{"compound": "SiGe9", "space_group": "I-4m2", "system": "+0.8% uniaxial strain along [110]", "method": "r²SCAN0", "cell volume per atom [Å^3/atom]": 22.2}
{"compound": "ScGaAlN3", "space_group": "P3m1", "method": "DFT (LDA)", "hole effective mass (harmonic mean over directions) [m0]": 0.673}